First-principles data

- α-magnesium sesquicarbide(001) surface, film 9.3 angstroms in thickness: PBEsol surface energy 1.10 J/m2
- BaScCuTe3 (Cmcm), Pb substituting for Ba, 1 in 6: MACE-MPA-0 (machine-learned potential) substitution energy 3.13 eV
- Ca$_{2}$AuAg (Fm$\bar{3}$m, No. 225), neutral Au vacancy (V$_\text{Au}$), 32-atom supercell: r²SCAN+SOC density of states within about 0.4 eV of the Fermi level 0.591 states/eV per atom
- ordered Mg$_{0.5}$Cd$_{0.5}$Se$_{0.25}$Te$_{0.75}$ (Pm, No. 6): r2SCAN mean electron mass 0.16 m_e
- TiNi$_{3}$ (C2/m, No. 12): r2SCAN lattice constant a 8.750 Å, lattice constant b 5.053 Å, lattice constant c 6.836 Å
- Mn5Si (P-62m), (10-10) surface, 3.7 Å film: r2SCAN (remark: doubtful: the cell isn't fully relaxed) work function 3.69 eV
- Sr$_{2}$NF (strontium nitride fluoride) (Fd$\bar{3}$m, No. 227): r2SCAN energy of formation -2.07 eV/atom
- β-beryllia, As substituting for O (As$_\text{O}$), sublattice concentration 1/16: mTASK net spin moment of the cell 0.991 μB, largest spin moment on one atom 0.418 μB